Task: estimate the DFT-r2SCAN result for Al2GaSc3 [#123].
Answer: width of hyperbolic range 0.00 eV and mean interband ε2 from 800 to 2500 nm 23